At the LAK level, Au replacing Pd in tetragonal Ag1 La2 Pd1 Sb4 in P-4m2, no. 115 (1 in 4) (remark: doubtful: it includes the strain energy of another functional's geometry) shows a substitution energy of 0.2 eV.

At the HSE06 hybrid DFT level, Ga replacing Al in tetragonal Al1 Ni4 P1 Pd1 in P4/mmm, no. 123 (1 in 4) shows a substitution energy of 0.6 eV.